Formula, Space group, Theory, N(E) within ~0.4 eV of E_F [states/eV per atom]
Al1 C3 Ta2 Zr2, P3m1, HSE06, 0.253